{"compound": "hexagonal Pd2Si", "space_group": "#189", "system": "Fe2P-type structure, in tension along [10-10], other stresses relaxed", "method": "r2SCAN meta-GGA", "remark": "past the first instability in r2SCAN", "length of the most stretched Pd–Si bond at 50% tensile strain [Å]": 4.232, "length of the most stretched Pd–Si bond at 52.5% tensile strain [Å]": 4.381, "length of the most stretched Pd–Si bond at 55% tensile strain [Å]": 4.526}